Computed values

Al0.375Ga0.625N/Al0.125Ga0.875N on AlN(0001)
functional: HSE06 with spin–orbit coupling
conduction band lineup (Al0.125Ga0.875N measured from Al0.375Ga0.625N): -0.308 eV
calculated bandgap of Al0.375Ga0.625N: 4.133 eV
calculated bandgap of Al0.125Ga0.875N: 3.584 eV

GaAs0.0625P0.9375/Al0.4375Ga0.5625P heterojunction on GaP(001)
functional: HSE06 with spin–orbit coupling
conduction band lineup (Al0.4375Ga0.5625P measured from GaAs0.0625P0.9375): -0.250 eV
valence band lineup (GaAs0.0625P0.9375 measured from Al0.4375Ga0.5625P): 0.312 eV
calculated bandgap of GaAs0.0625P0.9375: 2.154 eV
calculated bandgap of Al0.4375Ga0.5625P: 2.216 eV

Sr0.5Ca0.5SnO3/PbTiO3 heterojunction on Sr0.5Ca0.5SnO3(001)
functional: a dielectric-dependent hybrid with spin–orbit coupling
remark: this method failed a lab check: barrier for electrons
conduction band lineup (PbTiO3 measured from Sr0.5Ca0.5SnO3): -0.437 eV

Al0.375Ga0.625As/In0.1875Al0.1875Ga0.625As heterojunction on GaAs(001)
functional: HSE06 with spin–orbit coupling
conduction band lineup (In0.1875Al0.1875Ga0.625As measured from Al0.375Ga0.625As): -0.296 eV
valence band lineup (Al0.375Ga0.625As measured from In0.1875Al0.1875Ga0.625As): -0.181 eV
calculated bandgap of Al0.375Ga0.625As: 1.812 eV
calculated bandgap of In0.1875Al0.1875Ga0.625As: 1.336 eV

InAs0.75Sb0.25/AlSb heterojunction on InAs(110)
functional: HSE06 with spin–orbit coupling
conduction band lineup (AlSb measured from InAs0.75Sb0.25): 1.201 eV
valence band lineup (InAs0.75Sb0.25 measured from AlSb): 0.076 eV
calculated bandgap of InAs0.75Sb0.25: 0.085 eV
calculated bandgap of AlSb: 1.362 eV

GaAs0.75P0.1875Sb0.0625/Ge heterojunction on Ge(110)
functional: HSE06 with spin–orbit coupling
remark: this method failed a lab check: barrier for electrons
conduction band lineup (Ge measured from GaAs0.75P0.1875Sb0.0625): -0.052 eV

Al0.4375Ga0.5625P/AlP heterojunction on Al0.5Ga0.5P(110)
functional: HSE06 with spin–orbit coupling
conduction band lineup (AlP measured from Al0.4375Ga0.5625P): -0.339 eV
valence band lineup (Al0.4375Ga0.5625P measured from AlP): 0.335 eV
calculated bandgap of Al0.4375Ga0.5625P: 2.229 eV
calculated bandgap of AlP: 2.224 eV

AlP/Al0.4375Ga0.5625P heterojunction on GaP(110)
functional: HSE06 with spin–orbit coupling
conduction band lineup (Al0.4375Ga0.5625P measured from AlP): 0.340 eV
valence band lineup (AlP measured from Al0.4375Ga0.5625P): -0.331 eV
calculated bandgap of AlP: 2.193 eV
calculated bandgap of Al0.4375Ga0.5625P: 2.202 eV

β-Al0.75Ga1.25O3/β-Al1.5Ga0.5O3 on β-Al0.75Ga1.25O3(010)
functional: a dielectric-dependent hybrid with spin–orbit coupling
conduction band lineup (β-Al1.5Ga0.5O3 measured from β-Al0.75Ga1.25O3): 0.731 eV
calculated bandgap of β-Al0.75Ga1.25O3: 5.973 eV
calculated bandgap of β-Al1.5Ga0.5O3: 6.861 eV

InP/MgS0.125Se0.875 heterojunction on InP(110)
functional: HSE06 with spin–orbit coupling
remark: this method failed a lab check: barrier for electrons
conduction band lineup (MgS0.125Se0.875 measured from InP): 0.745 eV

LaGaO3/LaScO3 heterojunction on BaTiO3(001)
functional: a dielectric-dependent hybrid with spin–orbit coupling
remark: this method failed a lab check: barrier for electrons
conduction band lineup (LaScO3 measured from LaGaO3): 0.747 eV

ZnSe0.875Te0.125/Al0.4375Ga0.5625As on Al0.875Ga0.125As(110)
functional: HSE06 with spin–orbit coupling
remark: this method failed a lab check: barrier for electrons
conduction band lineup (Al0.4375Ga0.5625As measured from ZnSe0.875Te0.125): 0.305 eV

InP/In0.6875Al0.3125As on In0.6875Al0.3125As(001)
functional: HSE06 with spin–orbit coupling
conduction band lineup (In0.6875Al0.3125As measured from InP): -0.050 eV
valence band lineup (InP measured from In0.6875Al0.3125As): -0.228 eV
calculated bandgap of InP: 1.259 eV
calculated bandgap of In0.6875Al0.3125As: 0.980 eV

β-Al0.75Ga1.25O3/β-In0.25Ga1.75O3 heterojunction on β-Ga2O3(−201)
functional: a dielectric-dependent hybrid with spin–orbit coupling
conduction band lineup (β-In0.25Ga1.75O3 measured from β-Al0.75Ga1.25O3): -0.618 eV
calculated bandgap of β-Al0.75Ga1.25O3: 5.731 eV
calculated bandgap of β-In0.25Ga1.75O3: 4.871 eV

Hg0.375Zn0.625S/In0.25Ga0.75As heterojunction on Ge(110)
functional: HSE06 with spin–orbit coupling
remark: this method failed a lab check: barrier for electrons
conduction band lineup (In0.25Ga0.75As measured from Hg0.375Zn0.625S): 0.358 eV

Ba0.5Sr0.5Hf0.25Ti0.75O3/NaNbO3 on NaNbO3(001)
functional: a dielectric-dependent hybrid with spin–orbit coupling
remark: this method failed a lab check: barrier for electrons
conduction band lineup (NaNbO3 measured from Ba0.5Sr0.5Hf0.25Ti0.75O3): -0.294 eV